Q: What does PBEsol give for TaZrSrBaO$_{6}$ (space group P4/nmm)?
A: The density of states within about 0.4 eV of the Fermi level is 0.189 states/eV per atom.

Q: What does r²SCAN+rVV10 give for Ni$_{9}$Fe$_{2}$Si (space group P4/mmm)?
A: The density of states within about 0.4 eV of the Fermi level is 0.578 states/eV per atom, the spin polarisation near the Fermi level is -48.48 % and the largest spin moment on one atom is 3.227 μB.

Q: What does r²SCAN give for Zr5PtFe4 (space group P4/mmm) (spins ferromagnetic)?
A: The density of states within about 0.4 eV of the Fermi level is 0.697 states/eV per atom, the spin polarisation near the Fermi level is 1.64 % and the largest spin moment on one atom is 1.491 μB.

Task: estimate the LAK result for trigonal STe7V2W2 (space group P3m1) ((0001) in-plane biaxial strain of +2%).
Answer: density of states within about 0.4 eV of the Fermi level 0.220 states/eV per atom, spin polarisation near the Fermi level 20.69 % and largest spin moment on one atom 1.243 μB

Task: estimate the PBEsol result for CoRbF$_{3}$ (space group P4/mmm) (remark: doubtful: it relaxed to a cell whose proportions differ from the given one's by over 8%).
Answer: density of states within about 0.4 eV of the Fermi level 0.697 states/eV per atom and largest spin moment on one atom 2.532 μB
Measurements on CoRbF3 (phase not stated) find an ordered moment of 3 μB (for Co, 4.2 K).

Task: estimate the PBEsol result for Fe$_{3}$MoB$_{4}$ (space group Pm).
Answer: density of states within about 0.4 eV of the Fermi level 0.694 states/eV per atom, spin polarisation near the Fermi level -46.03 % and largest spin moment on one atom 1.654 μB

Q: What does PBEsol give for Ga$_{2}$NbZr$_{3}$C$_{2}$ (space group P-3m1) (ordered P-3m1 structure with 17% unlike-atom pairs)?
A: The density of states within about 0.4 eV of the Fermi level is 0.374 states/eV per atom and the energy relative to the P3m1 order is -0.082 meV/atom.

Task: estimate the r²SCAN result for ordered Ba$_{0.5}$Ca$_{0.5}$CdBi$_{2}$ (space group Imma) (remark: doubtful).
Answer: density of states within about 0.4 eV of the Fermi level 0.254 states/eV per atom

Q: What does BEEF-vdW give for AgNiPt$_{4}$ (space group P4/mmm) (collinear AFM, moments changing sign from one (110) plane to the next) (remark: doubtful: differences from other cells or methods may come from unequal k-meshes, smearings or other settings)?
A: The density of states within about 0.4 eV of the Fermi level is 1.195 states/eV per atom.

Task: estimate the rev-vdW-DF2 result for VPt2S2Se4 (space group P3m1) (spins alternating (0001) planes).
Answer: density of states within about 0.4 eV of the Fermi level 0.395 states/eV per atom, largest spin moment on one atom 1.348 μB and energy relative to the ferromagnetic start -0.26 meV per V atom

Q: What does r²SCAN give for Si8Ge3C3Sn2 (space group Pm) (at 3 GPa)?
A: The density of states within about 0.4 eV of the Fermi level is 0.099 states/eV per atom.

Task: estimate the LDA result for Nb$_{3}$WS$_{7}$Te (space group Pm).
Answer: density of states within about 0.4 eV of the Fermi level 0.612 states/eV per atom